{"formula": "dissociation of adsorbed SiHCl₃ into SiHCl₂* and Cl* on Si-terminated NbSi₂(101̄2) bearing 3.9 CH₃O per nm²", "case": "supercell area of 1.53 nm²", "xc": "rev-vdW-DF2", "remark": "this method missed its lab check on clean surfaces' barriers; it may split as it lands; the path may rise further; only an estimate, as no saddle converged", "energy barrier for the surface reaction from the adsorbed initial state [eV]": 0.42}
{"formula": "gaseous BaI", "case": "name: barium monoiodide", "xc": "binary-encounter-Bethe (BEB) theory on G0W0 levels//ωB97X-D3(BJ)", "remark": "not checked against measurements; too low, as an outer core shell is left out", "electron kinetic energy at the ionisation cross-section peak (E_peak) [eV]": 36}
{"formula": "monoclinic HfO₂", "case": "Nb-Si pair (Nb_Hf–Si_Hf), charge -2, spin 1/2, about C1 symmetry, nucleus: Hf with 7 O at 2.04 to 2.23 Å, 5.21 Å from the atom with the most spin", "xc": "r²SCAN on HSE06 geometries", "remark": "hardly checked against measurements for such a metal; may be spin-contaminated; the isotropic part lacks core polarization", "¹⁷⁷Hf Fermi contact hyperfine interaction [MHz]": -14.0, "¹⁷⁷Hf anisotropic hyperfine parameter b (A∥ = a + 2b) [MHz]": -0.82}
{"formula": "bimolecular gas-phase exchange Hf(CH₃)F₃ + Al(CH₃)₃ → Hf(CH₃)₂F₂ + Al(CH₃)₂F", "xc": "collision-limit rate theory on ωB97M-V//ωB97X-D3(BJ)", "remark": "not checked against measurements; no saddle was found, and the real rate may be far lower; the pair may be trapped as a complex", "decadic logarithm of an upper limit on the probability that a collision results in reaction at 100 °C in the high-pressure limit": -2.4, "decadic logarithm of an upper limit on the probability that a collision results in reaction at 200 °C in the high-pressure limit": -1.7, "decadic logarithm of an upper limit on the probability that a collision results in reaction at 300 °C in the high-pressure limit": -1.3, "decadic logarithm of an upper limit on the probability that a collision results in reaction at 400 °C in the high-pressure limit": -1.0}
{"formula": "bimolecular gas-phase exchange TaH(CH₃)₂Cl₂ + BH₃ → TaH₂(CH₃)Cl₂ + BH₂CH₃", "xc": "ωB97X-D3(BJ)", "first reactant's reacting Ta–C bond length [Å]": 2.13, "Mayer bond order (MBO) of the reactive Ta–C bond in the first reactant": 1.10, "Hirshfeld partial charge on the Ta atom of the first reactant [e]": 0.63, "d(B–H) of the reacting bond in the second reactant [Å]": 1.20, "B–H Mayer bond order in the second reactant (reacting bond)": 0.98, "charge on the boron centre in the second reactant by Hirshfeld partitioning [e]": 0.18}
{"formula": "cubic AsB", "case": "C substitutional on As (C_As), charge -1, Td symmetry, atom: the defect's C, with 4 B as neighbours", "xc": "r2SCAN", "on-site force constant along the stiffest axis (all other atoms fixed) [eV/Å²]": 18.3, "on-site IFC (intermediate axis, other atoms fixed) [eV/Å²]": 18.3, "smallest eigenvalue of the on-site force-constant matrix with all other atoms held fixed [eV/Å²]": 18.3}
{"formula": "a-InGaZnO (In:Ga:Zn = 2:3:1)", "case": "O atom (bonded to 2 In and 1 Ga at 1.83 to 2.19 Å), pristine, quenched model 3", "xc": "LAK on r²SCAN geometries", "remark": "such values missed their lab check; a learned potential made the glass", "¹⁷O quadrupole coupling constant (C_Q) [MHz]": -2.06}
{"formula": "interstitial H near the interface of HfSiO4 on Si(001)", "case": "0.1 Å into the Si from interface 1, the upper (001) face of Si against HfSiO4, bonded to 1 O at charge +1, bonded to 1 Si at charge -1", "xc": "r2SCAN", "remark": "one site in one model; includes a wider rearrangement of the stack; not converged with the cell's size; its depth differs with its charge; the same calculation in HSE06 missed its lab check", "Et − Ev (+1/-1), Si [eV]": 0.75}
{"formula": "an extra B atom in amorphous Ta36Si14N50", "case": "in one cell, at the highest saddle of the easiest endless path, with nearby atoms N 1.54, N 1.57, Si 2.08, Ta 2.34, Ta 2.34, Ta 2.79 Å away", "xc": "r2SCAN", "remark": "a learned potential made the glass", "Bader charge on B [e]": 0.57, "approximate partial volume of B [Å3]": 1.6, "largest single-atom displacement in the host matrix (species: Si) [Å]": 0.80}
{"formula": "the gas-phase reaction Ru(dmbd)(CO)2 + C6H5OH → RuH(OC6H5)(dmbd)(CO)2", "case": "second reactant: a molecular model of a phenolic hydroxyl; surface modeled: an oxidised carbon mask, or a resist; dmbd: 2,3-dimethylbutadiene", "xc": "PBE0-D3(BJ)//ωB97X-D3(BJ)", "remark": "not checked against measurements", "enthalpy of reaction at 298 K [kJ/mol]": -17.1}
{"formula": "an As vacancy with added S near the interface of Al2O3 on cation-terminated In0.5Ga0.5As(001)", "case": "2.0 Å into the In0.5Ga0.5As from interface 1, the upper cation-terminated (001) face of In0.5Ga0.5As against Al2O3", "xc": "r2SCAN", "remark": "one site in one model; includes a wider rearrangement of the stack; not checked against measurements", "E_bind of S (isolated-atom reference, positive = stable against loss of the atom), same charge +1 with and without the atom [eV]": 5.30, "E_bind of S (isolated-atom reference, positive = stable against loss of the atom), same charge 0 with and without the atom [eV]": 4.58, "E_bind of S (isolated-atom reference, positive = stable against loss of the atom), same charge -1 with and without the atom [eV]": 3.94, "S BE w.r.t. isolated atom (Fermi level at In₀.₅Ga₀.₅As VB maximum, positive = bound) [eV]": 5.30, "binding energy relative to an isolated S atom with the Fermi level at midgap of In₀.₅Ga₀.₅As (positive = bound) [eV]": 5.30, "sulfur binding energy referenced to the isolated atom in the n-type limit (Fermi energy at the CBM of In₀.₅Ga₀.₅As, positive if favorable) [eV]": 5.30}
{"formula": "Me-amd release from adsorbed SiH₃N(C(CH₃)(NCH₃))(CH₃) to give adsorbed Me-amd and adsorbed SiH₃ on Ni/Si-terminated NiSi(010) (axes b < a < c)", "case": "Me-amd: N,N'-dimethylacetamidinate", "xc": "harmonic transition-state theory on rev-vdW-DF2", "remark": "this method missed its lab check on barriers; a pose with a barely broken bond is lower; it probably has a faster way to split", "log10(k_rev/s⁻¹) at 300 °C, per site at unit coverages": 1.3}
{"formula": "IrSi (iridium silicide)", "sg": "Pnma", "case": "Nbᵢ migration, b is the shortest and c the longest lattice vector", "xc": "r2SCAN", "remark": "not checked against measurements", "migration energy along [010] [eV]": 1.68, "Em (3D) [eV]": 2.06, "dissolution energy of Nb at the rate-limiting saddle point (reference: bulk niobium) [eV]": 3.82, "true interstitial energy above the ground-state configuration on a host lattice site [eV]": 0.91, "migration barrier for purely interstitial diffusion, without occupying a host lattice site [eV]": 0.77}
{"formula": "cubic NZr", "case": "Pt substitutional on Zr (Pt_Zr)", "xc": "RPBE", "remark": "not checked against measurements", "lowest eigenvalue of the elastic dipole tensor (positive for lattice expansion) [eV]": 6.4, "intermediate eigenvalue of the elastic dipole tensor (positive for lattice expansion) [eV]": 6.7, "largest principal value of the elastic dipole tensor (positive for lattice expansion) [eV]": 10.9}
{"formula": "alpha-Al₂O₃", "sg": "R3̄c", "case": "Ga-La pair (Ga_Al–La_Al), charge +2, spin 1, about C1 symmetry, nucleus: O with 2 Al at 1.89 to 1.94 Å, 1 Ga at 1.94 Å, 1 O at 2.17 Å and 1 La at 2.23 Å, 2.17 Å from the atom with the most spin", "xc": "PBEsol on HSE06 geometries", "¹⁷O hyperfine coupling (Axx + Ayy + Azz)/3 [MHz]": -20.9, "uniaxial hyperfine constant b of the oxygen-17 nucleus (A∥ = a + 2b) [MHz]": -21.7, "CQ(¹⁷O) [MHz]": -2.85, "integrated spin magnetization in the atom's Voronoi volume [electrons]": 0.265}
{"formula": "MFM capacitor at V = 0 (film: Pca21 ZrO₂ (001), both electrodes: Mo (110))", "case": "8 cation planes thick, bcc Mo strained to fit the film, abrupt single-domain model, polarization counted from cubic fluorite, with 1/2 O removed and 1/2 N added for each outermost cation at its top interface, polarized away from the top interface", "xc": "RPBE on r²SCAN+rVV10 geometries", "remark": "the same calculation in HSE06 missed its lab check", "Schottky barrier for electrons ΦBn (P away from the contact) [eV]": 1.12, "n-type Schottky barrier with polarisation pointing towards the interface [eV]": 1.20, "hole barrier height for polarization directed away from the interface [eV]": 2.82, "Φp (P pointing toward the interface) [eV]": 2.74}
{"formula": "non-crystalline In-Ga oxide of metal composition In:Ga = 2:1", "case": "In atom (bonded to 5 O; 3.60 Å from the defect) at interstitial H (charge -1; as a hydroxyl; nearest metals In at 2.8 Å, In at 2.8 Å, In at 3.0 Å, In at 3.0 Å and In at 3.2 Å)", "xc": "LAK on r²SCAN geometries", "remark": "such values missed their lab check, which had only other elements; a learned potential made the glass; metals trap two of the electrons, and in HSE06 such forms are almost never as stable as charge +1; includes a lasting rearrangement of the glass", "¹¹⁵In quadrupolar coupling constant C_Q [MHz]": 143}
{"formula": "rock-salt CaO with 4 Ba for Ca in 16 formula units", "case": "one quasi-random cell, stress-free", "xc": "HSE06 on r²SCAN+rVV10 geometries", "remark": "not checked against measurements", "ΔE_mix vs. 0.75 CaO + 0.25 BaO, both rock salt [meV per formula unit]": 184.3}
{"formula": "MgO", "sg": "Fm-3m", "case": "B on Mg's site next to Li on Mg's site, charge -1, spin 1/2, about Cs symmetry, nucleus: Li with 6 O at 2.06 to 2.18 Å and 1 B at 2.50 Å, part of the defect, 2.5 Å from the atom with the most spin", "xc": "PBEsol on HSE06 geometries", "⁷Li isotropic hyperfine coupling constant [MHz]": 5.28, "dipolar HFCC A_dip of ⁷Li (A∥ = A_iso + 2A_dip) [MHz]": 0.68, "⁷Li quadrupole coupling constant (QCC) [MHz]": 0.01, "integrated spin magnetization in the atom's Voronoi volume [electrons]": 0.005}
{"formula": "C-type O₃Y₂", "case": "Ca-F pair (Ca_Y–F_O), charge +1, spin 1/2, on the Y site with 6 O at a mean 2.28 Å, about C1 symmetry, nucleus: O with 4 Y at 2.24 to 2.34 Å, 2.84 Å from the atom with the most spin", "xc": "r²SCAN on HSE06 geometries", "integrated spin magnetization in the atom's Voronoi volume [electrons]": 0.096}
{"formula": "rhombohedral Bi₂Te₃", "sg": "R3̄m", "case": "Hf substitutional on Bi (Hf_Bi), Δμi = 0 for all elements, relative to the elemental phases", "xc": "rev-vdW-DF2 with HSE06 band edges", "remark": "not checked against measurements", "formation energy with the Fermi level at midgap [eV]": -1.28, "favoured charge state with the Fermi energy at the middle of the band gap [e]": 1}
{"formula": "pristine Mo(110) slab", "case": "band of the in-plane vibration of H bonded to three Mo (mixed with the up-and-down vibration of H bonded to three Mo; 2 modes per cell) at the reacting site after the step BH3 → BH2* + H*, 1.1 nm² surface cell", "xc": "rev-vdW-DF2", "remark": "not checked against measurements; the product may have lower forms", "IR intensity per cell with the field normal to the surface [km/mol]": 0.3}
{"formula": "MFM capacitor at V = 0 (film: Pca21 Hf₀.₅Zr₀.₅O₂ (001), both electrodes: W (110))", "case": "8 cation layers thick, ordered alloy, bcc W strained to match the film, abrupt single-domain model, polarization referenced to cubic fluorite, top interface with all outermost cations replaced by Y and 1/2 O removed per outermost cation, polarization pointing toward that interface", "xc": "PBEsol on r²SCAN+rVV10 geometries", "remark": "not checked against measurements", "change in electron barrier height at the top interface relative to the stoichiometric interface [eV]": -0.87}
{"formula": "the gas-phase protolysis Ti(N(CH3)2)2Cl2 + CH3OH → Ti(N(CH3)2)(CH3O)Cl2 + HN(CH3)2", "xc": "ωB97M-V//ωB97X-D3(BJ)", "remark": "this method missed its lab check on transition metals' reaction enthalpies", "enthalpy of reaction at 298 K [kJ/mol]": -56.4, "Gibbs free energy of the products relative to the reactants at 100 °C and 1 bar [kJ/mol]": -59.1, "Gibbs free energy of the products relative to the reactants at 200 °C and 1 bar [kJ/mol]": -59.2, "Gibbs free energy of the products relative to the reactants at 300 °C and 1 bar [kJ/mol]": -59.2, "Gibbs free energy of the products relative to the reactants at 400 °C and 1 bar [kJ/mol]": -59.0}
{"formula": "HfZrO4", "sg": "Pc", "case": "Rh on Hf's site, net spin 1 μB at charge 0 and 0 μB at charge -1", "xc": "DD-r²SCAN", "remark": "the host also self-traps holes; such values missed their lab check", "PL band width W(0 K) for hole capture by the -1 state [eV]": 0.51}
{"formula": "Si", "case": "Pt-Sb pair (Pt_Si–Sb_Si), charge 0, spin 1/2, about Cs symmetry, nucleus: Si with 4 Si at 2.35 to 2.36 Å, 5.91 Å from the atom with the most spin, mean of 2 alike", "xc": "HSE06", "remark": "the isotropic part lacks core polarization", "²⁹Si principal hyperfine coupling constant (smallest in magnitude) [MHz]": -21.0, "intermediate-magnitude principal value of the ²⁹Si hyperfine tensor [MHz]": -21.6, "silicon-29 hyperfine interaction along the principal axis of strongest coupling [MHz]": -32.6}
{"formula": "Na on Ta's site in amorphous Ta4N", "case": "mean over sites", "xc": "PBEsol on r²SCAN geometries", "remark": "not checked against measurements; a learned potential made the glass; only 1 site gave a value; sites were chosen for an easy hop of the host's atom", "solute–vacancy binding energy for an adjacent Ta vacancy (positive = attraction) [eV]": -0.14, "barrier to jump into a neighbouring Ta vacancy [eV]": 0.20, "vacancy-mechanism activation energy referenced to Ta self-diffusion, ΔEm − Eb with Eb positive for attraction [eV]": -1.13}
{"formula": "non-crystalline Ga-Zn oxide of metal composition Ga:Zn = 1:2", "case": "O atom (bonded to 1 Ga and 2 Zn; 2.14 Å from the defect) at an O vacancy with one H 4.0 Å away (charge -1; as H on metal; the missing O was bonded to 1 Ga and 2 Zn; the metals nearest to the vacant site are Zn at 1.4 Å, Zn at 1.7 Å, Ga at 2.1 Å, Ga at 3.1 Å and Zn at 3.2 Å)", "xc": "LAK on r²SCAN geometries", "remark": "such values missed their lab check; a learned potential made the glass; metals trap two of the electrons, and in HSE06 such forms are almost never as stable as charge +1", "¹⁷O quadrupole coupling constant (C_Q) [MHz]": 5.00}
{"formula": "hydroxylated α-cristobalite SiO₂(101) (single silanols, 4.9 OH/nm²)", "case": "reaction O-AsCl2* + H2O → O-AsCl(OH)* + HCl (co-reactant's ligand exchange; following O-H* + AsCl3 → O-AsCl2* + HCl; the grafted As is bonded to one O of the surface), cell area 1.63 nm²", "xc": "HSE06-D3(BJ)//r²SCAN+rVV10", "remark": "r2SCAN+rVV10 missed its lab check on barriers; a higher saddle may lie on the way", "transition-state energy above the adsorbed reactants [eV]": 1.01, "ΔE‡ relative to separated reactants [eV]": 0.24, "back-reaction barrier from the surface-bound products [eV]": 0.34, "effective barrier with desorption included (largest climb from any state to a later one along the reaction path) [eV]": 1.08}
{"formula": "water-induced Si–Si bond scission in the Si(SiH₃)(OH)₂-SiH₃ cluster model of silicon in aqueous solution", "case": "direct mechanism in pure water, no adduct, 4 extra explicit H2O", "xc": "B3LYP-D4/C-PCM", "remark": "this method missed its lab check", "Gibbs free energy increase at 25 °C between the two points that define the ωB97M-V barrier [kJ/mol]": 99.1}
{"formula": "elementary step W(C₆H₆)₂* + * → W(C₆H₆)* + C₆H₆* on W(110)", "xc": "optB88-vdW//rev-vdW-DF2", "remark": "the same calculation in rev-vdW-DF2 missed its lab check; the path may rise further; only an estimate, as no saddle converged", "energy barrier for the surface reaction from the adsorbed initial state [eV]": 0.89, "apparent activation energy relative to the gas-phase reactant [eV]": -0.80}
{"formula": "cubic In₂O₃", "case": "Mo-vacancy pair (Mo_In–V_In), charge +1, spin 1/2, on the In site with 6 O at a mean 2.18 Å and the In site with 6 O at a mean 2.19 Å, about C1 symmetry, nucleus: O with 3 In at 2.16 to 2.30 Å, with the most spin", "xc": "r²SCAN on HSE06 geometries", "remark": "this charge is never the stable one", "CQ(¹⁷O) [MHz]": -12.4, "integrated spin magnetization in the atom's Voronoi volume [electrons]": 0.794}